Calculated properties

According to HSE06+D3(BJ), a niobium substitutional on hafnium (NbHf) in HfZr2SnSe8 (hafnium zirconium tin selenide) (P-3m1) (1 in 4) (remark: doubtful) has a net spin magnetisation per cell of 1 Bohr magnetons.

According to r2SCAN+rVV10, a freestanding sheet of AlB2N3 (P63/mcm) (3 layers) has a mean nearest-neighbour distance of 1.513 Å, a thickness d from the bottommost to the topmost atom of 7.050 Å and a mean interlayer spacing ⟨d⟩ of 3.507 Å.

At the N12 level, Bi substituting for Se (site 1 of 2) in Pb7S2Se3Te2 (P-1) (1 in 6) (remark: doubtful: it includes the strain energy of another functional's geometry) shows a substitutional energy of 2.01 eV.

At the r2SCAN level, the (110) surface of YZn4Ga2 (Cmmm) (11.6 Å film) shows a mean nearest-neighbour distance of 2.577 Å, a film thickness (nucleus to nucleus) of 10.98 Å and a minimum atomic pair distance r_min of 2.440 Å.

At the mBEEF level, the (100) surface of SrRuAgP (strontium ruthenium silver phosphide) (P4/nmm) (6.0 Å film) (remark: doubtful: it includes the strain energy of another functional's geometry) shows a surface energy γ of 1.09 J/m2.

At the HSE06 level, Y2BiSbO8 (Cmmm) (remark: doubtful) shows a computed largest Eg near the Fermi energy of 1.903 eV.

At the BEEF-vdW level, Rh5Co8Ni3 (P3m1) (remark: doubtful: it includes the strain energy of another functional's geometry) shows a formation enthalpy of 0.08 eV/atom.

According to LDA, the (10-11) surface of Cu2HfP2 (P-3m1) (8.6 Å film) (remark: doubtful: it includes the strain energy of another functional's geometry) has a surface energy γ of 1.88 J/m2.

According to r2SCAN+SOC, a neutral iridium-on-lanthanum antisite (IrLa) in LaIrSbO (P4/nmm) (32-atom cell) has a DOS within ~0.4 eV of EF of 0.265 states/eV per atom.

According to PBEsol+U, Ba substituting for Cs (site 2 of 2) in CsFeF4 (P4/nmm) (1 in 4) (remark: not the ground state) has a net spin magnetisation per cell of 19 Bohr magnetons and a maximum local spin moment of 3.838 Bohr magnetons.

According to r2SCAN+rVV10, the (110) surface of intermetallic V5Mo3 (P4/mmm) (4.3 Å film) has an E_vac − EF of 4.67 eV.

According to PBE0, a neutral vacant titanium site (VTi) (next to 6 Se) in ordered Hf0.6Ti0.4S0.4Se1.6 (P3m1) (45-atom cell) has a computed largest Eg near the Fermi energy of 1.419 eV and a computed highest occupied to lowest unoccupied eigenvalue gap of 1.419 eV.